[r²SCAN+rVV10] amorphous Ge₁₇As₈Se₇₅ (remark: a learned potential made the glass): specific heat capacity in the harmonic approximation at 500 K = 0.315 J g⁻¹ K⁻¹, specific heat capacity in the harmonic approximation at 600 K = 0.317 J g⁻¹ K⁻¹
[r²SCAN] amorphous Co79Hf16Ta5 (remark: a learned potential made the glass): specific heat capacity in the harmonic approximation at 500 K = 0.289 J g⁻¹ K⁻¹, specific heat capacity in the harmonic approximation at 600 K = 0.291 J g⁻¹ K⁻¹